DFT results

When C<sub>6</sub>FI<sub>2</sub>N<sub>3</sub>O<sub>6</sub> in C2, no. 5 (under an applied pressure of 2 GPa) is calculated with HSE06+D3, the computed electronic band gap is 2.72 eV. When Al<sub>3</sub>Y<sub>9</sub>SO<sub>2</sub> in P-3m1, no. 164 is calculated with r2SCAN, the DOS within ~0.4 eV of E<sub>F</sub> is 0.614 states/eV per atom. When Pt<sub>8</sub>Fe in I4/mmm, no. 139 is calculated with SOGGA, the mean atomic volume is 14.5 Å³ per atom. We ran rMS-RPBEl on RhCoCl<sub>6</sub> in R-3, no. 148 (under an applied pressure of 3 GPa) and found that its net magnetization is 0.46 Bohr magnetons per atom.